Calculated properties

- entrance-channel complex of the gas-phase InF3 + BBr3 → InBrF2 + BBr2F exchange reaction, 2S+1 = 1: ωB97X-D3(BJ) scissile In–F bond distance 1.94 Å, Mayer bond order of the In–F bond broken in the reaction 0.84, scissile B–Br bond distance 1.94 Å, Mayer bond order of the B–Br bond broken in the reaction 1.18, r(In–Br) for the bond made in the reaction 2.77 Å, Mayer bond order of the new In–Br bond made by the reaction 0.30
- product complex for the gas-phase ligand-exchange reaction In(CH3)2F + Al(CH3)3 → In(CH3)3 + Al(CH3)2F, 2S+1 = 1: ωB97X-D3(BJ) scissile In–F bond distance 2.21 Å, Mayer bond order of the In–F bond broken in the reaction 0.23, scissile Al–C bond distance 2.15 Å, Mayer bond order of the Al–C bond broken in the reaction 0.63, r(In–C) for the bond made in the reaction 2.36 Å, Mayer bond order of the new In–C bond made by the reaction 0.49
- transition state for conversion of InHF2 and H2 into InH2F and HF by homogeneous vapor-phase protonolysis, S = 0 pathway: ωB97X-D3(BJ) In-F distance (breaking bond) 2.16 Å, In-F Mayer bond order (breaking bond) 0.43, r_H–H (bond being broken) 1.01 Å, breaking H···H Mayer bond order 0.46, forming In–H bond length 1.96 Å, BO_Mayer(In–H) of the forming bond 0.47